Calculated properties

low-density a-InGaZnO₄ model with ρ = 4.75 g·cm⁻³, O atom (bonded to 1 In, 1 Ga and 2 Zn at 1.89 to 2.13 Å), defect-free, melt-quenched sample 1 by r2SCAN with semicore states (remark: such values missed their lab check; a learned potential made the glass) => ¹⁷O quadrupole coupling C_Q (eQV_zz/h) 3.17 MHz
W(110) with no preadsorbed species, band of the up-and-down vibration of H bonded to three W (mixed with the in-plane vibration of H bonded to three W; one mode per cell) at the reacting site before the step Cl* + H* → HCl (earlier: HCl dissociates at a bond to H), cell covering 1.1 square nanometres by r2SCAN+rVV10 (remark: not checked against measurements) => integrated IR absorption intensity per cell, polarised along the surface normal 0.0 km/mol
reaction NbBr₅* + SiI₃* → NbBr₄* + SiBrI₃* on the Si-terminated NbSi₂(101̄2) surface by rev-vdW-DF2 (remark: further bonds break past the saddle) => Nb-Br bond length in the transition state (breaking bond) 2.94 Å, Br–Si distance in the transition state, forming bond 2.86 Å, TS imaginary mode frequency with a frozen slab (absolute value) 114 1/cm, q_ads(TS), net Bader charge -1.24 e, E_ZPE(TS) − E_ZPE(IS) -0.01 eV
[WO₂(C₆H₅O₇)(OH)]²⁻ in aqueous solution, distorted octahedral, singlet, ligand bound by 1 alcohol O and 2 carboxyl O, protonated at carboxyl O; ligand, in any protonation state: citrate by ωB97M-V/SMD//B3LYP-D4 with no outer waters => W partial atomic charge (IAO) 2.04 e, intrinsic atomic orbital charge on the citrate ligand -2.05 e, hydroxo ligand charge q(OH) from IAO population analysis -0.44 e, ⟨q_IAO(O_oxo)⟩ -0.77 e, highest IAO charge on any H atom 0.403 e
bare monoclinic ZrO2(-111), surface O atom (bonded to H and 2 Zr; 0.1 Å above the adsorbate-free surface's top heavy atom) beside reacted acetylacetone (enol) (split into C5H7O2 (on Zr) and H (on O)), coverage 0.75 per nm² by r2SCAN on r2SCAN+rVV10 geometries (remark: other products may be lower) => Bader atomic charge q(O) in the electronic ground state -1.32 e, Bader atomic charge q(O) in the core-hole final state, hole charge counted -0.81 e
excess Pt atom in non-crystalline TaN, relaxation started from the biggest holes in the network, averaged over sites by PBEsol on r2SCAN geometries (remark: not checked against measurements; a learned potential made the glass) => solution energy relative to bulk Pt 0.35 eV
gas-phase reaction B(CF3)Cl2 → B(CF3)Cl + Cl by CCSD(T)//PBE0-D3(BJ) (remark: not checked against measurements) => DH_298 (bond dissociation enthalpy) 504.2 kJ mol⁻¹
gas-phase dissociative electron attachment e⁻ + nBu → 1-C4H8 + H⁻, parent molecule: butyl radical by PBE0-D3(BJ)//ωB97X-D3(BJ) (remark: not checked against measurements) => thermodynamic threshold (T = 0 K) 0.92 eV
pseudomorphic Ir on clean W-terminated WC(0001) by r2SCAN+rVV10 (remark: this method missed its lab check on wetting) => wetting energy per atom for monolayer 1 (relative to unstrained bulk metal, negative if wetting is favorable) -0.86 eV, film growth energy per atom for monolayer 2, referenced to the relaxed bulk metal 0.70 eV, film growth energy per atom for monolayer 3, referenced to the relaxed bulk metal 0.26 eV, Δγ for the first monolayer, bulk-metal reference -1.89 J/m^2, per-atom atomization energy of the first adsorbed monolayer, to free atoms and the bare substrate 8.44 eV
gas-phase reaction MoOCl3 → MoOCl2 + Cl by CCSD(T)//PBE0-D3(BJ) => DH_298 (bond dissociation enthalpy) 312.8 kJ mol⁻¹
α-Al₂O₃ (R3̄c), nearest-neighbor Cl(O)–Hᵢ pair, global-minimum configuration found for each charge state by HSE06 (remark: not checked against measurements) => V_rel (q = +2, E_F = VBM) 16.7 Å³, Ω_rel for q = +2 with E_F at the conduction-band minimum 33.1 Å³, slope of defect formation energy vs. (001) biaxial tensile strain, charge state +2, Fermi level at VBM -168 meV/%, dE_f/dε for uniaxial stress ∥ [100] (ε > 0 in tension, q = +2, E_F = E_VBM, min. over orientations) -99 meV/%, max ∂E_form/∂ε for [100] uniaxial stress, tension positive, maximum taken over orientations, charge state q = +2, ε_F = VBM -37 meV/%
gaseous IrS3, name: iridium trisulfide by CCSD(T)//ωB97X-D3(BJ) (remark: not checked against measurements) => IP_vert 8.38 eV, electron affinity at the fixed neutral geometry 3.09 eV, adiabatic electron affinity 3.20 eV, VDE (anion) 3.25 eV
gas-phase ion-pair formation e⁻ + HfMeCl2 → HfMeCl⁺ + Cl⁻ + e⁻ by ωB97M-V//ωB97X-D3(BJ) (remark: not checked against measurements) => thermodynamic threshold (T = 0 K) 8.63 eV
vacuum-separated Hf₀.₅Zr₀.₅O₂ (111) slab containing 5 cation layers and constructed from the monoclinic structure (space group P21/c), alternating Hf/Zr layers, coverage of 2 H₂O per 49 Å² surface cell on each side by LDA on r2SCAN+rVV10 geometries (remark: the same calculation in r2SCAN+rVV10 missed its lab check) => surface formation energy (mean of both faces, relative to the crystal and free H2O at 0 K) 0.2 J/m^2, integral adsorption energy per H₂O, starting from the uncovered film (negative for exothermic uptake) -2.040 eV
bare Cu(111), surface Cu atom (bonded to 9 Cu, and to C of the adsorbate; level with the adsorbate-free surface's top heavy atom) beside the adsorbed product of the step aniline → NHPh* + H* (aniline dissociates at a bond to H), coverage 1.14 per nm² by RPBE ΔSCF on r2SCAN+rVV10 geometries (remark: its lab check passed, but had no case like this; the product may have lower forms) => Cu 2p3/2 binding energy (referenced to the Fermi level, calibrated to one measured line) 932.71 eV, ΔE_B(Cu 2p3/2) relative to the substrate line -0.11 eV
(0001) surface of β-Si₃N₄ with NH₂ and NH coverages of 6.0 and 6.0 nm⁻², N atom (in C7H13HfN2; bonded to 2 C and Hf; accepting an H bond from N) of the adsorbed product of the step N-Hf(C5H5)(NMe2)2* + NH3 → N-Hf(C5H5)(NH2)(NMe2)* + HNMe2 (earlier: HfCp(NMe2)3 binds at N-H and loses NMe2 as HNMe2), at a coverage of 0.67/nm² by HSE06 ΔSCF on r2SCAN+rVV10 geometries (remark: not checked against measurements; the product may have lower forms) => N 1s core-level shift relative to N bonded to 2 C and one Hf in gas-phase CpHf(NMe2)3 -1.13 eV
La₂Al₂I (P6₃/mmc), r2SCAN-optimized geometry by LAK + Boltzmann transport with a constant mean free path (remark: the same calculation in r2SCAN missed its lab check; without dispersion, so weakly bound layers or chains may lie too far apart; the mean Hall coefficient's sign depends on the scattering that is assumed; so anisotropic that a polycrystal's value can lie far from the mean) => ordinary low-field Hall coefficient R_H for B ∥ a at 295 K (negative for electrons) 1.82 ×10⁻¹⁰ m³/C, low-field ordinary R_H (295 K, H ∥ c) -3.48 ×10⁻¹⁰ m³/C, orientationally averaged weak-field ordinary Hall coefficient at 295 K 0.058 ×10⁻¹⁰ m³/C
SnF4(001), reaction Sn(SCH3)3* + F* → Sn vacancy + SnF(SCH3)3(g) at a top Sn atom (originally bonded to 6 F), 1.65 nm² cell by RPBE//r2SCAN+rVV10 (remark: not checked against measurements; a state may be metastable) => E_des of the etch product 0.45 eV
lutetium-doped zinc blende AlN, 8.33 at.% on the cation sublattice, unstressed, disorder represented by a single Al₄₄Lu₄N₄₈ quasirandom cell by LDA (remark: not checked against measurements) => energy above the wurtzite phase 55.5 meV per formula unit
O₃* on Ni(111) by rev-vdW-DF2 (remark: a stray imaginary mode, so a lower structure may lie near; some starts fell apart, so it may be short-lived) => minimum bond length from adsorbed-species oxygen to surface nickel 1.89 Å, maximum O-O bond length within the adsorbate 1.48 Å
hydroxylated bixbyite In₂O₃(111) [3.4 bridging OH nm⁻², 1.1 OH nm⁻² → Br], reaction OH(surface) + HBr(g) → Br(surface) + H2O(g), simulation cell with a 1.78 nm² cross-section parallel to the surface by r2SCAN+rVV10 (remark: not checked against measurements) => coverage-averaged reaction energy, 0 → this coverage -1.27 eV, incremental reaction energy, averaged from 0.6 per nm² up to this coverage -1.25 eV
amorphous oxide with a metal composition of In:Ga:Zn = 3:1:2, O atom (bonded to 4 In at 2.08 to 2.27 Å), defect-free, melt-quenched sample 7 by LAK on r2SCAN geometries (remark: such values missed their lab check; a learned potential made the glass) => ¹⁷O quadrupole coupling C_Q (eQV_zz/h) 4.12 MHz
CH₃ + O → CH₂ + OH reaction with all species adsorbed on Ru(101̄1) by RPBE//rev-vdW-DF2 (remark: not checked against measurements) => energy change of the surface reaction, each species adsorbed on its own 0.37 eV
otherwise Cl-covered Si(001)-2×1 with rebonded SB steps, reaction H* + H* → H2(g) (recombinative desorption) at two neighbouring rebonded atoms at a step's foot (Ge-H and Ge-H), 4.73 nm² cell by HSE06-D3(BJ)//r2SCAN+rVV10 (remark: not checked against measurements; a state with two lone dangling bonds may have a lower, spin-polarized form) => overall reaction energy, products separated 1.74 eV, reaction energy, final state = products on the surface before desorption 1.65 eV, desorption energy of the gaseous product 0.09 eV
ZrO₂ in the tetragonal P42/nmc structure with Be replacing 3.12% of the cations, charge-balanced by vacancies on 1.56% of the O sites, epitaxial constraint: polar phase (111), biaxial strain 0%, orientation of lowest energy for this phase, 1 SQS, Zr₃₁BeO₆₃ by r²SCAN (remark: not checked against measurements) => direction-averaged optical permittivity 4.98
wurtzite AlN co-doped with Mg (4.17% of cation sites) and Hf (4.17% of cation sites), unstressed, disorder represented by a single Al₄₄Mg₂Hf₂N₄₈ quasirandom cell by HSE06 (remark: the same calculation in r2SCAN+rVV10 missed its lab check) => in-plane optical dielectric constant (perpendicular to c) 4.24, out-of-plane optical dielectric constant (parallel to c) 4.45
hybrid organosilica glass (SiCOH) with CH₂ substituted for one in four bridging oxygens (simulation cell Si₃₂C₁₆O₄₈H₃₂), reaction Si-O + HBr → Si-Br + H-O of one molecule with one Si-O bond, in the pre-reaction complex at one 1.64 Å bond selected for its low-energy transition state, attacked Si coordinated to 3 O and 1 C, leaving O to 2 Si at 135° to that bond by r2SCAN+rVV10 (remark: the glass is a bond-switching model) => net atomic charge on the attacked Si (Bader) 3.15 e, Bader charge on the leaving O atom -1.64 e, atoms-in-molecules (AIM) net charge of the molecule's bromine -0.20 e, atoms-in-molecules (AIM) net charge of the transferred hydrogen 0.21 e
rutile SnO₂ (P4₂/mnm), point defect Va(O), charge 0, atom: Sn with 5 O at 2.07 to 2.08 Å, 2.0 Å from the defect by PBEsol ΔSCF on r2SCAN geometries (remark: such values missed their lab check, which had only other elements) => Sn 3d core-level binding energy shift from the defect-free crystal -0.36 eV
amorphous oxide with a metal composition of In:Ga:Zn = 3:2:1, O atom (bonded to 2 In and 1 Ga; 3.99 Å from the defect) at an O vacancy holding one H (charge -1; as H on metal; the missing O was bonded to 3 In and 1 Ga; nearest metals Ga at 1.6 Å, In at 1.7 Å, In at 2.3 Å, In at 2.5 Å and Ga at 3.7 Å) by r²SCAN (remark: not checked against measurements; a learned potential made the glass; it may ionize in a larger cell; metals trap two of the electrons, and in HSE06 such forms are almost never as stable as charge +1; without the cell's charged background, about 0.2 eV higher per unit of positive charge; with the core hole its sign may differ) => initial-state O 1s core-level shift (CLS) from the mean O binding energy in the defect-free film 0.58 eV, ΔE_B(O 1s, initial state) with respect to the same site in the defect-free cell 0.04 eV
Al (Fm3̄m), Mn-O pair (Mn on Al's site and interstitial O), supercell size: 108 sites by PBEsol on rescaled r2SCAN geometries (remark: not checked against measurements; takes r2SCAN's k-mesh correction, which is too large for this functional; may not be converged with the k-mesh; only an order of magnitude, with no vibrational entropy) => log10 of the equilibrium association constant K = [XY]/([X][Y]) in dilute solution at 100 °C (pair and free-solute concentrations per host atom) 1.9, log10 of the equilibrium association constant K = [XY]/([X][Y]) in dilute solution at 400 °C (pair and free-solute concentrations per host atom) 1.6
low quartz (SiO₂), point defect Ptᵢ, charge +1, spin 1/2, about C2 symmetry, nucleus: Si with 4 O at 1.60 to 1.64 Å, 3.28 Å from the atom with the most spin, mean of 2 alike by DD-PBE0 on HSE06 geometries => spin-up minus spin-down electron count in the atom's Voronoi cell -0.001 electrons
pyridine adsorbed on Si(100)-(2×1), with one Cl on each dimer atom, molecular adsorbate, areal density 0.85 nm⁻² by rev-vdW-DF2//r2SCAN+rVV10 (remark: not checked against measurements) => electronic adsorption energy ΔE_ads, exothermic negative -0.27 eV